Simulation summary

formula & system & method & remark & E(-1/-2) − E$_{V}$ in terms of the 4H-SiC valence band edge [eV] \\
\hline
Si vacancy with added H near the interface of SiO2 on 4H-SiC(11-20) & 2.3 Å deep in the 4H-SiC, measured from interface 1 & r2SCAN & one site in one model; the same calculation in HSE06 missed its lab check & 2.08 \\